Relaxed structures from a DFT study of Pt on Si's site near the interface of pseudomorphic Si0.75Ge0.25 on Si(001)

They can include metastable forms and reference structures, such as a clean host or a free molecule. Learned potentials proposed many of the starting structures, and made any amorphous part.

A periodic cell (Ge30PtSi209), relaxed in r2SCAN:
240
Lattice="12.174 0 0 0 12.174 0 0 0 32.9198" pbc="T T T"
Si 7.913 0.596 0.691
Si 11.561 1.85 0.696
Si 3.035 3.029 0.714
Si 6.678 4.283 0.693
Ge 10.341 5.472 0.716
Si 1.826 6.682 0.711
Si 5.465 7.921 0.711
Ge 9.117 9.131 0.716
Ge 0.624 10.306 0.694
Si 4.266 11.562 0.719
Ge 0.013 0.025 2.09
Si 3.658 1.215 2.084
Ge 7.31 2.443 2.086
Si 10.969 3.633 2.107
Si 2.406 4.85 2.064
Si 6.105 6.108 2.059
Si 9.751 7.309 2.121
Si 1.23 8.48 2.11
Si 4.857 9.738 2.09
Si 8.474 10.978 2.089
Ge 4.247 5.502 3.44
Si 7.911 6.716 3.439
Si 1.862 0.615 3.47
Si 5.469 1.803 3.463
Si 9.162 3.035 3.477
Si 0.602 4.28 3.461
Si 11.58 7.901 3.478
Si 3.039 9.141 3.468
Si 6.671 10.36 3.462
Ge 10.306 11.573 3.499
Si 6.09 0.011 4.841
Si 3.615 7.327 4.841
Si 7.301 8.528 4.79
Si 10.977 9.718 4.832
Si 2.467 10.982 4.828
Si 9.723 1.251 4.894
Ge 1.21 2.443 4.87
Ge 4.87 3.634 4.876
Ge 8.535 4.886 4.852
Si 0.007 6.086 4.856
Si 7.889 0.653 6.223
Si 10.383 5.478 6.25
Si 1.824 6.698 6.224
Ge 5.484 7.902 6.2
Ge 9.138 9.095 6.205
Ge 0.621 10.381 6.227
Si 4.262 11.629 6.203
Si 11.535 1.839 6.272
Si 3.03 3.063 6.282
Si 6.708 4.267 6.259
Si 0.003 0.044 7.646
Si 3.658 1.243 7.618
Si 7.306 2.456 7.617
Si 10.959 3.668 7.638
Si 2.433 4.895 7.621
Si 6.089 6.074 7.616
Si 9.729 7.264 7.618
Si 1.214 8.514 7.585
Ge 4.887 9.801 7.598
Ge 8.545 10.993 7.615
Si 1.838 0.652 8.992
Si 5.478 1.878 8.976
Si 9.124 3.053 8.995
Si 0.615 4.289 8.996
Si 4.271 5.476 8.975
Si 7.911 6.667 8.972
Ge 11.559 7.935 9.002
Ge 3.012 9.165 9
Si 6.715 10.374 8.998
Si 10.379 11.599 9.028
Ge 6.122 0.051 10.367
Si 9.734 1.243 10.37
Si 1.258 2.483 10.357
Si 4.881 3.685 10.365
Si 8.488 4.866 10.358
Si 0.03 6.097 10.383
Ge 3.667 7.29 10.404
Ge 7.323 8.522 10.369
Si 10.957 9.783 10.409
Si 2.388 11.009 10.373
Ge 11.594 1.837 11.744
Si 3.06 3.11 11.733
Ge 10.325 5.532 11.734
Si 7.948 0.657 11.782
Si 6.689 4.284 11.76
Si 1.814 6.701 11.787
Si 5.51 7.894 11.787
Si 9.14 9.183 11.774
Si 0.613 10.371 11.763
Ge 4.234 11.605 11.758
Si 0.015 -0.001 13.147
Si 3.641 1.306 13.102
Si 7.327 2.481 13.132
Si 9.698 7.359 13.136
Si 1.246 8.553 13.116
Si 8.528 10.998 13.14
Ge 10.965 3.699 13.191
Si 2.454 4.9 13.152
Si 6.094 6.092 13.17
Ge 4.901 9.733 13.172
Si 1.854 0.668 14.444
Ge 5.48 1.857 14.53
Si 9.101 3.095 14.543
Si 0.662 4.305 14.542
Si 4.255 5.514 14.543
Si 7.914 6.722 14.533
Ge 11.555 7.977 14.497
Si 3.033 9.143 14.53
Si 10.353 11.586 14.494
Si 6.746 10.373 14.555
Si 2.48 11.052 15.784
Ge 9.725 1.235 15.904
Ge 1.234 2.45 15.916
Si 4.868 3.709 15.928
Si 8.518 4.907 15.915
Si 3.637 7.347 15.926
Si 7.34 8.541 15.918
Si 10.967 9.811 15.896
Si 6.09 12.169 15.923
Ge 0.018 6.137 15.954
Si 0.72 10.399 17.119
Si 7.891 0.596 17.3
Si 11.568 1.818 17.306
Si 3.066 3.094 17.306
Si 6.702 4.284 17.284
Si 10.336 5.471 17.306
Si 5.491 7.934 17.265
Si 9.182 9.13 17.287
Si 4.244 11.575 17.255
Si 1.836 6.826 17.375
Si 3.649 1.228 18.636
Si 7.298 2.438 18.641
Si 6.099 6.108 18.646
Pt 1.065 8.642 18.622
Si 4.786 9.722 18.628
Si 8.501 10.931 18.645
Si 0.017 12.126 18.61
Si 10.956 3.644 18.66
Si 2.422 4.93 18.673
Si 9.815 7.311 18.672
Si 1.819 0.585 19.987
Si 5.475 1.814 20.004
Si 9.13 3.017 20.011
Si 0.608 4.243 20.025
Si 4.274 5.476 20.02
Si 7.944 6.694 20.008
Si 2.929 9.047 19.974
Si 6.651 10.316 19.993
Si 10.362 11.508 19.986
Si 11.672 7.781 20.12
Si 2.398 10.916 21.34
Si 9.744 1.17 21.35
Si 1.212 2.401 21.362
Si 4.864 3.635 21.369
Si 8.516 4.846 21.37
Si 3.622 7.285 21.376
Si 7.288 8.503 21.364
Si 10.97 9.684 21.364
Si 6.077 12.15 21.355
Si 12.143 5.982 21.477
Si 7.912 0.573 22.716
Si 11.557 1.793 22.725
Si 3.034 3.018 22.724
Si 6.688 4.236 22.729
Si 5.466 7.89 22.729
Si 9.122 9.1 22.723
Si 0.595 10.322 22.737
Si 4.248 11.525 22.704
Si 10.307 5.406 22.792
Si 1.821 6.654 22.762
Si 3.637 1.182 24.073
Si 7.301 2.401 24.081
Si 10.935 3.589 24.125
Si 2.434 4.831 24.109
Si 6.078 6.061 24.09
Si 9.723 7.277 24.098
Si 1.21 8.496 24.097
Si 4.86 9.716 24.085
Si 8.517 10.93 24.088
Si 12.164 12.149 24.094
Si 1.818 0.587 25.449
Si 5.469 1.792 25.435
Si 6.688 10.324 25.447
Si 9.11 2.995 25.472
Si 0.598 4.231 25.459
Si 4.259 5.449 25.458
Si 7.9 6.672 25.457
Si 11.554 7.89 25.454
Si 3.037 9.111 25.451
Si 10.338 11.542 25.455
Si 9.726 1.182 26.832
Si 1.213 2.411 26.818
Si 4.868 3.619 26.807
Si 8.511 4.84 26.814
Si 12.164 6.064 26.814
Si 3.647 7.283 26.809
Si 7.295 8.501 26.813
Si 10.948 9.717 26.815
Si 2.429 10.938 26.811
Si 6.078 12.151 26.809
Si 7.896 0.582 28.182
Si 11.56 1.808 28.179
Si 3.042 3.025 28.173
Si 6.686 4.234 28.175
Si 10.337 5.455 28.173
Si 1.82 6.68 28.169
Si 5.47 7.893 28.17
Si 9.12 9.114 28.174
Si 0.604 10.332 28.17
Si 4.252 11.549 28.174
Si 3.649 1.204 29.538
Si 7.295 2.413 29.541
Si 10.952 3.636 29.541
Si 2.434 4.857 29.529
Si 6.073 6.066 29.53
Si 9.727 7.284 29.528
Si 1.216 8.509 29.531
Si 4.866 9.72 29.528
Si 8.512 10.938 29.542
Si 0 12.158 29.535
Si 1.824 0.598 30.898
Si 5.469 1.816 30.908
Si 9.121 3.027 30.897
Si 0.612 4.253 30.893
Si 4.251 5.469 30.901
Si 7.896 6.683 30.886
Si 11.558 7.897 30.88
Si 3.047 9.115 30.892
Si 6.683 10.335 30.897
Si 10.345 11.561 30.89
Si 8.493 4.857 32.242
Si 0.016 6.089 32.247
Si 7.271 8.503 32.248
Si 10.95 9.726 32.225
Si 2.47 10.952 32.245
Si 9.741 1.209 32.263
Si 1.218 2.429 32.258
Si 4.854 3.646 32.268
Si 3.647 7.296 32.269
Si 6.084 12.162 32.264

A periodic cell (Ge30PtSi209, charge +1, net moment 1 μB), relaxed in r2SCAN:
240
Lattice="12.174 0 0 0 12.174 0 0 0 32.9198" pbc="T T T"
Si 7.916 0.599 0.691
Si 11.565 1.853 0.695
Si 3.04 3.032 0.713
Si 6.682 4.287 0.693
Ge 10.345 5.475 0.717
Si 1.831 6.685 0.711
Si 5.471 7.926 0.708
Ge 9.122 9.134 0.715
Ge 0.63 10.309 0.693
Si 4.271 11.565 0.717
Ge 0.013 0.025 2.09
Si 3.66 1.216 2.083
Ge 7.31 2.444 2.086
Si 10.969 3.633 2.107
Si 2.408 4.851 2.064
Si 6.107 6.109 2.058
Si 9.751 7.31 2.122
Si 1.231 8.481 2.11
Si 4.858 9.739 2.09
Si 8.474 10.978 2.09
Ge 4.249 5.499 3.441
Si 7.911 6.713 3.441
Si 1.863 0.612 3.47
Si 5.47 1.8 3.464
Si 9.162 3.032 3.479
Si 0.602 4.278 3.462
Si 11.58 7.897 3.478
Si 3.04 9.138 3.468
Si 6.671 10.355 3.465
Ge 10.307 11.57 3.499
Si 6.088 0.006 4.843
Si 3.611 7.321 4.843
Si 7.295 8.52 4.796
Si 10.972 9.713 4.832
Si 2.465 10.976 4.828
Si 9.719 1.246 4.896
Ge 1.208 2.437 4.87
Ge 4.868 3.629 4.878
Ge 8.531 4.88 4.856
Si 0.003 6.08 4.858
Si 7.886 0.645 6.227
Si 1.821 6.688 6.226
Ge 5.478 7.887 6.208
Ge 9.134 9.087 6.208
Ge 0.618 10.372 6.226
Si 4.26 11.619 6.204
Si 11.533 1.831 6.272
Si 3.028 3.054 6.283
Si 6.705 4.257 6.265
Si 10.379 5.47 6.253
Si 12.171 0.033 7.644
Si 3.651 1.23 7.62
Si 7.3 2.444 7.625
Si 10.954 3.656 7.641
Si 2.426 4.882 7.624
Si 6.077 6.056 7.628
Si 9.719 7.254 7.622
Si 1.207 8.504 7.585
Ge 4.881 9.789 7.601
Ge 8.537 10.982 7.62
Si 1.83 0.636 8.992
Si 5.469 1.861 8.981
Si 9.122 3.038 9
Si 0.61 4.273 9.001
Si 4.256 5.45 8.99
Si 7.901 6.655 8.979
Ge 11.552 7.922 9.003
Ge 3.004 9.15 8.999
Si 6.707 10.359 9.004
Si 10.375 11.585 9.028
Ge 6.107 0.032 10.373
Si 9.729 1.224 10.374
Si 1.25 2.462 10.361
Si 4.86 3.652 10.386
Si 8.481 4.851 10.361
Si 0.023 6.083 10.384
Ge 3.655 7.276 10.406
Ge 7.309 8.508 10.381
Si 10.949 9.767 10.41
Si 2.373 10.992 10.373
Ge 10.319 5.517 11.736
Si 7.939 0.638 11.78
Ge 11.591 1.815 11.752
Si 3.038 3.06 11.765
Si 6.678 4.265 11.757
Si 1.806 6.682 11.79
Si 5.49 7.88 11.796
Si 9.133 9.166 11.779
Si 0.602 10.35 11.767
Ge 4.214 11.584 11.763
Si 7.316 2.461 13.124
Si 9.697 7.343 13.142
Si 1.233 8.532 13.123
Si 8.508 10.979 13.141
Si 3.605 1.243 13.153
Ge 10.956 3.68 13.19
Si 2.445 4.878 13.152
Si 6.088 6.074 13.164
Ge 4.866 9.717 13.184
Si 0.001 12.144 13.159
Si 1.812 0.579 14.52
Ge 5.473 1.831 14.523
Si 9.087 3.083 14.534
Si 0.658 4.28 14.538
Si 4.255 5.478 14.536
Si 7.905 6.708 14.525
Ge 11.554 7.96 14.514
Si 6.718 10.363 14.547
Si 10.33 11.58 14.495
Si 3.004 9.109 14.56
Ge 9.705 1.23 15.904
Ge 1.225 2.427 15.92
Si 4.875 3.681 15.921
Si 8.511 4.896 15.904
Si 3.653 7.308 15.924
Si 7.308 8.528 15.893
Si 10.911 9.792 15.897
Si 2.413 10.938 15.915
Si 6.072 12.153 15.921
Ge 0.025 6.113 15.963
Si 7.869 0.599 17.299
Si 11.538 1.86 17.299
Si 3.086 3.028 17.29
Si 6.703 4.272 17.276
Si 10.325 5.476 17.293
Si 5.492 7.909 17.263
Si 9.117 9.146 17.269
Si 0.532 10.416 17.268
Si 4.239 11.545 17.271
Si 1.893 6.68 17.382
Si 3.662 1.197 18.646
Si 7.297 2.441 18.642
Si 6.109 6.094 18.637
Si 9.762 7.329 18.62
Pt 1.228 8.579 18.578
Si 4.847 9.715 18.621
Si 8.493 10.95 18.644
Si 12.141 0.042 18.653
Si 10.944 3.671 18.662
Si 2.474 4.827 18.679
Si 1.822 0.6 19.994
Si 5.482 1.816 20.008
Si 9.123 3.039 20.009
Si 0.617 4.25 20.009
Si 4.301 5.463 20.02
Si 7.936 6.704 20.007
Si 11.619 7.925 19.966
Si 3.033 9.057 20
Si 6.672 10.332 20.011
Si 10.325 11.566 20.002
Si 0.034 6.094 21.348
Si 10.978 9.745 21.342
Si 2.415 10.926 21.334
Si 9.73 1.214 21.371
Si 1.221 2.421 21.369
Si 4.887 3.636 21.377
Si 8.531 4.871 21.363
Si 3.673 7.273 21.383
Si 7.308 8.516 21.366
Si 6.084 12.163 21.366
Si 7.911 0.597 22.73
Si 11.566 1.816 22.725
Si 3.047 3.038 22.726
Si 6.71 4.254 22.733
Si 10.36 5.483 22.713
Si 1.838 6.689 22.737
Si 5.497 7.905 22.742
Si 9.143 9.118 22.716
Si 0.611 10.341 22.728
Si 4.256 11.543 22.71
Si 3.647 1.202 24.076
Si 7.312 2.425 24.09
Si 10.968 3.651 24.08
Si 2.44 4.859 24.093
Si 6.097 6.074 24.096
Si 9.751 7.299 24.083
Si 1.222 8.517 24.09
Si 4.871 9.732 24.085
Si 8.535 10.948 24.083
Si 0.002 12.169 24.089
Si 1.828 0.604 25.448
Si 5.479 1.813 25.439
Si 9.139 3.04 25.444
Si 7.925 6.688 25.45
Si 3.048 9.127 25.45
Si 6.704 10.339 25.443
Si 0.613 4.256 25.451
Si 4.266 5.471 25.451
Si 11.571 7.909 25.451
Si 10.354 11.559 25.451
Si 9.747 1.215 26.811
Si 1.221 2.431 26.811
Si 4.871 3.64 26.804
Si 8.527 4.86 26.81
Si 0.002 6.082 26.813
Si 3.656 7.299 26.807
Si 7.311 8.515 26.806
Si 10.961 9.734 26.813
Si 2.44 10.954 26.809
Si 6.091 12.167 26.805
Si 7.915 0.606 28.167
Si 11.572 1.824 28.174
Si 3.049 3.04 28.17
Si 6.696 4.25 28.166
Si 10.35 5.47 28.173
Si 1.831 6.694 28.17
Si 5.483 7.906 28.164
Si 9.134 9.129 28.172
Si 0.615 10.345 28.17
Si 4.265 11.562 28.17
Si 3.657 1.216 29.534
Si 7.302 2.428 29.533
Si 10.96 3.649 29.54
Si 2.44 4.869 29.529
Si 6.082 6.078 29.526
Si 9.736 7.297 29.528
Si 1.224 8.521 29.531
Si 4.877 9.731 29.523
Si 8.524 10.957 29.532
Si 0.009 12.171 29.531
Si 1.832 0.607 30.896
Si 5.478 1.825 30.903
Si 9.127 3.037 30.894
Si 0.619 4.262 30.894
Si 4.259 5.478 30.899
Si 7.904 6.692 30.884
Si 11.566 7.906 30.88
Si 3.057 9.123 30.89
Si 6.694 10.348 30.889
Si 10.354 11.571 30.888
Si 8.497 4.864 32.241
Si 0.02 6.095 32.248
Si 7.277 8.513 32.243
Si 10.955 9.733 32.224
Si 2.475 10.958 32.243
Si 9.744 1.216 32.262
Si 1.222 2.435 32.257
Si 4.859 3.652 32.266
Si 3.652 7.302 32.268
Si 6.088 12.169 32.261

A periodic cell (Ge30PtSi209, charge +2), relaxed in r2SCAN:
240
Lattice="12.174 0 0 0 12.174 0 0 0 32.9198" pbc="T T T"
Si 7.915 0.601 0.694
Si 11.563 1.856 0.698
Si 3.038 3.035 0.716
Si 6.68 4.289 0.696
Ge 10.343 5.477 0.72
Si 1.829 6.687 0.713
Si 5.47 7.928 0.711
Ge 9.121 9.136 0.718
Ge 0.628 10.312 0.696
Si 4.269 11.567 0.72
Ge 0.012 0.027 2.092
Si 3.658 1.218 2.085
Ge 7.309 2.446 2.087
Si 10.968 3.635 2.11
Si 2.406 4.853 2.066
Si 6.105 6.111 2.061
Si 9.75 7.312 2.123
Si 1.229 8.483 2.112
Si 4.856 9.741 2.092
Si 8.472 10.98 2.092
Ge 4.249 5.499 3.442
Si 7.911 6.712 3.442
Si 1.862 0.612 3.471
Si 5.469 1.8 3.465
Si 9.162 3.031 3.48
Si 0.603 4.277 3.463
Si 11.58 7.896 3.479
Si 3.039 9.137 3.47
Si 6.67 10.354 3.465
Ge 10.307 11.57 3.499
Si 6.087 0.005 4.843
Si 3.61 7.32 4.844
Si 7.295 8.519 4.796
Si 10.973 9.712 4.832
Si 2.465 10.976 4.828
Si 9.72 1.245 4.895
Ge 1.209 2.436 4.871
Ge 4.868 3.628 4.878
Ge 8.531 4.88 4.856
Si 0.003 6.079 4.859
Si 7.887 0.642 6.225
Si 1.821 6.684 6.227
Ge 5.479 7.884 6.207
Ge 9.136 9.083 6.206
Ge 0.619 10.369 6.225
Si 4.261 11.617 6.203
Si 11.534 1.828 6.271
Si 3.03 3.05 6.284
Si 6.706 4.254 6.263
Si 10.38 5.466 6.253
Si 12.172 0.03 7.643
Si 3.655 1.227 7.622
Si 7.302 2.441 7.622
Si 10.955 3.652 7.64
Si 2.426 4.877 7.625
Si 6.077 6.052 7.627
Si 9.721 7.25 7.619
Si 1.208 8.501 7.584
Ge 4.881 9.787 7.598
Ge 8.539 10.979 7.616
Si 1.833 0.631 8.99
Si 5.476 1.856 8.982
Si 9.123 3.032 8.999
Si 0.611 4.267 9.001
Si 4.258 5.444 8.989
Si 7.903 6.65 8.975
Ge 11.553 7.917 9
Ge 3.007 9.146 8.997
Si 6.71 10.356 8.999
Si 10.376 11.579 9.024
Ge 6.119 0.027 10.375
Si 9.729 1.215 10.373
Si 1.252 2.455 10.361
Si 4.864 3.645 10.387
Si 8.48 4.845 10.356
Si 0.024 6.077 10.381
Ge 3.658 7.27 10.403
Ge 7.312 8.504 10.373
Si 10.95 9.762 10.407
Si 2.378 10.988 10.37
Ge 11.591 1.803 11.747
Ge 10.318 5.51 11.729
Si 7.95 0.628 11.79
Si 3.041 3.052 11.763
Si 6.682 4.258 11.757
Si 1.808 6.675 11.784
Si 5.497 7.873 11.789
Si 9.134 9.162 11.774
Si 0.605 10.345 11.761
Ge 4.221 11.582 11.757
Si 7.319 2.454 13.127
Si 2.446 4.871 13.148
Si 9.688 7.335 13.131
Si 1.237 8.526 13.114
Si 3.613 1.236 13.153
Ge 10.948 3.666 13.178
Si 6.091 6.07 13.161
Ge 4.882 9.716 13.17
Si 8.525 10.964 13.155
Si 0.007 12.133 13.161
Si 1.816 0.577 14.518
Ge 5.474 1.832 14.524
Si 9.091 3.072 14.536
Si 0.653 4.255 14.517
Si 4.256 5.476 14.528
Si 7.905 6.703 14.527
Ge 11.551 7.946 14.491
Si 3.016 9.109 14.537
Si 6.723 10.36 14.55
Si 10.354 11.562 14.516
Ge 9.713 1.217 15.909
Ge 1.227 2.419 15.922
Si 4.872 3.686 15.92
Si 8.506 4.886 15.904
Ge 12.168 6.082 15.924
Si 3.656 7.317 15.907
Si 7.308 8.524 15.897
Si 10.936 9.749 15.921
Si 2.443 10.932 15.905
Si 6.083 12.158 15.918
Si 7.874 0.598 17.303
Si 11.554 1.818 17.301
Si 3.073 3.065 17.289
Si 6.696 4.276 17.279
Si 10.322 5.449 17.292
Si 1.845 6.71 17.304
Si 5.483 7.921 17.267
Si 9.12 9.131 17.278
Si 0.602 10.351 17.271
Si 4.248 11.574 17.271
Si 3.657 1.229 18.648
Si 7.295 2.443 18.643
Si 6.098 6.102 18.636
Si 9.751 7.303 18.623
Pt 1.229 8.537 18.646
Si 4.853 9.743 18.621
Si 8.5 10.947 18.646
Si 10.947 3.639 18.664
Si 2.442 4.881 18.677
Si 12.17 12.16 18.671
Si 1.83 0.62 20.004
Si 5.478 1.832 20.011
Si 9.119 3.037 20.013
Si 0.605 4.258 20.009
Si 4.282 5.488 20.014
Si 7.921 6.702 20.014
Si 11.576 7.91 20.002
Si 3.043 9.143 20.024
Si 6.678 10.345 20.018
Si 10.327 11.561 20.009
Si 6.083 0.004 21.369
Si 9.731 1.216 21.374
Si 1.216 2.437 21.375
Si 4.874 3.655 21.375
Si 8.523 4.872 21.367
Si 0.023 6.084 21.37
Si 3.645 7.297 21.375
Si 7.302 8.523 21.368
Si 10.97 9.751 21.365
Si 2.418 10.973 21.375
Si 7.91 0.606 22.734
Si 11.562 1.826 22.728
Si 3.043 3.052 22.73
Si 6.698 4.264 22.734
Si 10.341 5.487 22.728
Si 1.828 6.703 22.746
Si 5.483 7.924 22.738
Si 9.129 9.124 22.73
Si 0.607 10.352 22.743
Si 4.268 11.568 22.735
Si 12.17 0.009 24.099
Si 3.645 1.224 24.091
Si 7.305 2.436 24.092
Si 10.963 3.656 24.088
Si 2.435 4.87 24.1
Si 6.084 6.086 24.093
Si 9.742 7.307 24.094
Si 1.216 8.528 24.103
Si 4.867 9.744 24.096
Si 8.527 10.96 24.092
Si 5.478 1.826 25.449
Si 9.131 3.049 25.449
Si 1.825 0.615 25.456
Si 0.607 4.266 25.456
Si 4.26 5.482 25.456
Si 7.911 6.699 25.454
Si 11.563 7.917 25.461
Si 3.044 9.136 25.459
Si 6.7 10.347 25.454
Si 10.347 11.569 25.459
Si 6.086 0.003 26.812
Si 9.74 1.225 26.817
Si 1.217 2.441 26.817
Si 4.868 3.651 26.812
Si 8.518 4.869 26.814
Si 12.171 6.09 26.82
Si 3.652 7.308 26.815
Si 7.306 8.523 26.815
Si 10.955 9.744 26.82
Si 2.435 10.964 26.816
Si 7.91 0.614 28.173
Si 11.567 1.833 28.179
Si 3.045 3.048 28.176
Si 6.691 4.258 28.174
Si 10.343 5.478 28.176
Si 1.826 6.701 28.175
Si 5.478 7.913 28.172
Si 9.13 9.136 28.178
Si 0.611 10.353 28.176
Si 4.261 11.57 28.177
Si 0.004 0.005 29.535
Si 3.653 1.224 29.539
Si 7.298 2.435 29.54
Si 10.954 3.656 29.544
Si 2.436 4.876 29.535
Si 6.078 6.085 29.533
Si 9.732 7.304 29.533
Si 1.22 8.528 29.536
Si 4.872 9.739 29.529
Si 8.52 10.964 29.537
Si 1.829 0.612 30.899
Si 5.474 1.83 30.908
Si 9.124 3.042 30.899
Si 0.615 4.267 30.897
Si 4.256 5.482 30.904
Si 7.902 6.697 30.89
Si 11.563 7.91 30.884
Si 3.054 9.128 30.895
Si 6.691 10.353 30.894
Si 10.352 11.576 30.892
Si 8.495 4.869 32.245
Si 7.275 8.518 32.247
Si 10.952 9.738 32.227
Si 2.472 10.963 32.246
Si 6.086 0 32.265
Si 9.741 1.22 32.266
Si 1.219 2.44 32.26
Si 4.856 3.657 32.27
Si 0.017 6.1 32.252
Si 3.649 7.307 32.272
